Computed values

r2SCAN+D4 predicts that the C$_{3}$N$_{3}$Cl$_{3}$ (001) surface (C2/c) has an ionization potential (IP) of 7.43 eV.

r2SCAN+U gives the Mg$_{2}$Mn$_{3}$O$_{8}$ (10$\bar{1}$0) surface (P6$_{3}$mc) an ionization potential (IP) of 6.68 eV.